First-principles data

When Li4CaMgSi2 (R3m, No. 160) ((0001) biaxial strain, ε = +2%) is calculated with PET-OMat-S (machine-learned potential) (remark: doubtful: it relaxed to a cell whose proportions differ from the given one's by over 8%), the ΔE vs. the undeformed cell is 3.536 meV atom⁻¹ and the mean in-plane stress (negative in compression) is 1.438 GPa.

We ran DFT (PBEsol) on pyrochlore Hg2Nb2O7 ((001) in-plane biaxial strain of +1%, no out-of-plane cell relaxation) and found that its ΔE vs. the undeformed cell is 2.841 meV atom⁻¹ and its mean in-plane stress (negative in compression) is 3.448 GPa.

When Na4TiP2O9 (Cmme, No. 67) ([010]–[100] shear strain: +6.75%) is calculated with r2SCAN meta-GGA, the ΔE vs. the undeformed cell is 3.208 meV atom⁻¹ and the shear component of the stress tensor is 1.609 GPa.

We ran PET-OMat-S (machine-learned potential) on LaAgOS (P3m1, No. 156) ((0001) biaxial strain, ε = -1.6%) and found that its ΔE vs. the undeformed cell is 6.992 meV atom⁻¹ and its mean in-plane stress (negative in compression) is -3.305 GPa.

We ran PET-OMat-S (machine-learned potential) on Pt4Ni2Ge2Si (Amm2, No. 38) ((001) in-plane biaxial strain of -3%, no out-of-plane cell relaxation) and found that its ΔE vs. the undeformed cell is 33.18 meV atom⁻¹ and its mean in-plane stress (negative in compression) is -13.39 GPa.

When Li2TiO3 (Immm, No. 71) ([001]–[100] shear strain: +2.25%) is calculated with DFT (PBE), the ΔE vs. the undeformed cell is 0.428 meV atom⁻¹ and the shear component of the stress tensor is 0.722 GPa.

When TaNbO5 (Pmm2, No. 25) ((100) biaxial strain, ε = +2%) is calculated with DFT (PBE), the ΔE vs. the undeformed cell is 8.713 meV atom⁻¹ and the mean in-plane stress (negative in compression) is 4.841 GPa.

When antifluorite Na2Se (Fm-3m, No. 225) ((110) biaxial strain, ε = +2%) is calculated with DFT (PBEsol), the ΔE vs. the undeformed cell is 2.320 meV atom⁻¹ and the mean in-plane stress (negative in compression) is 0.972 GPa.

When cinnabar-type HgSe ((0001) biaxial strain, ε = -0.5%) is calculated with SevenNet-l3i5+D3(BJ) (machine-learned potential), the ΔE vs. the undeformed cell is 0.137 meV atom⁻¹ and the mean in-plane stress (negative in compression) is -0.169 GPa.

When InGa2AlP4 (Pm) (+0.5% biaxial strain in the (010) plane) is calculated with DFT (PBEsol), the ΔE vs. the undeformed cell is 0.565 meV atom⁻¹ and the mean in-plane stress (negative in compression) is 0.817 GPa.

When MgFeCr4O8 (Imm2, No. 44) (uniaxial [100] strain of -0.75%) is calculated with SevenNet-0 (machine-learned potential) (remark: doubtful), the ΔE vs. the undeformed cell is 0.193 meV atom⁻¹ and the uniaxial stress (tension positive) is -0.749 GPa.

When a freestanding sheet of SnGeBi4Te8 (biaxial strain ε∥ = +2.4%) is calculated with DFT (PBEsol), the ΔE vs. the undeformed cell is 7.628 meV atom⁻¹ and the mean in-plane 2D stress (positive = tensile) is 2.177 N/m.

When 18H-SiC (P3m1, No. 156) ((11-20) biaxial strain, ε = -1%) is calculated with DFT (PBEsol), the ΔE vs. the undeformed cell is 3.626 meV atom⁻¹ and the mean in-plane stress (negative in compression) is -5.606 GPa.

We ran GFN1-xTB (tight binding) on 2H-WSe2 ((0001) biaxial strain, ε = +2%) and found that its ΔE vs. the undeformed cell is 9.137 meV atom⁻¹ and its mean in-plane stress (negative in compression) is 3.754 GPa.

When cubic perovskite KNbO3 ((001) in-plane biaxial strain of +2.25%, no out-of-plane cell relaxation) is calculated with PET-OMAD-S (machine-learned potential), the ΔE vs. the undeformed cell is 17.34 meV atom⁻¹ and the mean in-plane stress (negative in compression) is 9.178 GPa.

When In2YAlN4 (P3m1, No. 156) ((0001) in-plane biaxial strain of +2.25%, no out-of-plane cell relaxation) is calculated with DFT (PBE), the ΔE vs. the undeformed cell is 12.51 meV atom⁻¹ and the mean in-plane stress (negative in compression) is 5.851 GPa.

When InGa2Al3N6 (P3m1, No. 156) ((11-20) biaxial strain, ε = -2.4%) is calculated with DFT (PBEsol), the ΔE vs. the undeformed cell is 15.15 meV atom⁻¹ and the mean in-plane stress (negative in compression) is -8.575 GPa.

When ZnWO4 (P2/c) (+1.5% uniaxial strain along [100], other dimensions held) is calculated with MACE-MPA-0 (machine-learned potential), the ΔE vs. the undeformed cell is 1.559 meV atom⁻¹ and the uniaxial stress (tension positive) is 2.818 GPa.

We ran SevenNet-0 (machine-learned potential) on FeNiTe2 (P-3m1) (-1.2% biaxial strain in the (11-20) plane) and found that its ΔE vs. the undeformed cell is 1.984 meV atom⁻¹ and its mean in-plane stress (negative in compression) is -1.426 GPa.

When a freestanding sheet of WMoO6 (+2% in-plane uniaxial strain perpendicular to the shortest lattice vector) is calculated with PET-OMAD-S (machine-learned potential), the ΔE vs. the undeformed cell is 2.634 meV atom⁻¹ and the 2D uniaxial stress σ (positive in tension) is 2.095 N/m.

When Hf2TaNbC4 (C2/m, No. 12) ([010]–[100] shear strain: +3.38%) is calculated with MACE-MPA-0 (machine-learned potential), the ΔE vs. the undeformed cell is 9.376 meV atom⁻¹ and the shear component of the stress tensor is 7.513 GPa.

We ran rigid-ion Morse (force field) on Ba2SrTi3O9 (Cmmm) (-2.4% uniaxial strain along [100]) and found that its ΔE vs. the undeformed cell is 5.740 meV atom⁻¹ and its uniaxial stress (tension positive) is -6.180 GPa.

When HfGe2SiO8 (P3, No. 143) ((0001) biaxial strain, ε = -1.2%) is calculated with CHGNet 0.3.0 (machine-learned potential), the ΔE vs. the undeformed cell is 0.613 meV atom⁻¹ and the mean in-plane stress (negative in compression) is -0.476 GPa.

We ran optB86b-vdW on GeSi2 (C2/m, No. 12) (uniaxial [100] strain of +3.6%) and found that its ΔE vs. the undeformed cell is 12.94 meV atom⁻¹ and its uniaxial stress (tension positive) is 5.365 GPa.